First-principles data

r2SCAN+rVV10 predicts that the etch step *RhF3 + *F → RhF4(g) (the Rh is an adatom, and takes F from the terrace) on Rh(111) at a terrace loading of 4.0 F/nm² (cell area 0.99 nm²) (remark: r2SCAN+rVV10's magnetism here may be an artefact) has a Rh-F distance at the transition state (a bond that the reaction forms) of 2.62 Å, a Rh-F distance at the transition state (a bond that the reaction breaks, shortest of 3) of 2.63 Å, a Rh-F distance at the transition state (a bond that the reaction breaks, longest of 3) of 4.76 Å and a lower bound on the transition state's imaginary frequency of 121 cm-1.
r2SCAN+rVV10 gives a Pbcn ZrO<sub>2</sub> (001) slab in vacuum (6 cation layers) (indexed with a = 5.0 Å, b = 5.6 Å, c = 5.2 Å, coverage of 2 H<sub>2</sub>O per 28 Å² on each surface) (remark: not checked against measurements; the Pbcn crystal isn't quite a minimum; it may have no barrier to the lower form; sensitive to the arrangement of H; only metastable; the k-mesh can miss a band edge) an ionisation energy (mean of both faces) of 6.86 eV, an electron affinity (mean of both faces) of 1.95 eV and a calculated band gap (counting any surface states) of 4.9 eV.
r2SCAN + T-matrix and Boltzmann transport predicts that gallium-site potassium in wurtzite gallium(III) nitride (-2 charge state, 1 × 10²⁰ defects per cm³, excluding scattering by free carriers, isotropic average) (remark: this method missed its lab check on dopants that give free carriers; the defect's scattering is probably a little low) has a lattice thermal conductivity at 300 K (with only the defect's force-constant change) of 87.0 W/(m K).
rev-vdW-DF2//r2SCAN+rVV10 gives an inhibitor layer of butylsilane (bound by SiH3(nBu) + H* → SiC4H11* + H2) on amorphous Al<sub>2</sub>O<sub>3</sub> with 7.2 OH/nm² (supercell area of 1.11 nm²) (remark: r2SCAN+rVV10 missed its lab check on layers' densities and losses; one patch of a glass that a learned potential made; sensitive to the site; the slab has a lower form) a saturation coverage (until sites run out or further molecules gain over 0.5 eV less than the first) of 3.6 molecules per nm².
r2SCAN molecular dynamics predicts that the silicon recoil atom in hexagonal silicon carbide in P6<sub>3</sub>mc (primary knock-on atom with 4 bonds to C on one of the crystallographically distinct 4H sites, supercell of 192 atoms at 0 K, launched towards one bonding partner roughly 3° off their axis, 3° from the direction to a bonded atom and 109° from the c axis, along a line missing the carbon atom 1.9 Å ahead by 0.1 Å) (remark: not checked against measurements) has an energy stored in the relaxed damage (after a recoil of 22.6 eV) of 6.51 eV and an energy stored in the relaxed damage (after a recoil of 24.8 eV) of 12.07 eV.
r2SCAN+rVV10 gives PH<sub>3</sub> adsorbed on a β-Si<sub>3</sub>N<sub>4</sub>(0001) surface terminated with 6.0 OH nm⁻² and 6.0 NH nm⁻² (associative (non-dissociative) adsorption at 0.67 nm⁻²) (remark: the surface is metastable, as it has a lower form) a shortest nonbonded distance from adsorbate P to surface O of 3.18 Å and a largest change in P-H bond length on adsorption of -0.002 Å.
HSE06 on r2SCAN geometries gives an O atom (bonded to 2 In and 1 Zn; to 2 In and 2 Zn without the defect; 3.04 Å from the defect) at interstitial H (charge -1; as H on metal; nearest metals Zn at 1.7 Å, Ga at 1.8 Å, In at 2.6 Å, Ga at 3.2 Å and Zn at 3.2 Å) in non-crystalline In–Ga–Zn oxide with [In]:[Ga]:[Zn] = 3:1:2 (remark: such values missed their lab check; a learned potential made the glass; usually not the lowest form at this charge) a quadrupole coupling C_Q of ¹⁷O of 3.79 MHz.
RPBE//rev-vdW-DF2 gives the reaction TiF4* + Al* → TiF3* + AlF* on Al-terminated γ-TiAl(110) (remark: this method puts whole depositions too far uphill; may include the slab's own magnetism) a reaction energy (each species adsorbed separately) of -0.15 eV.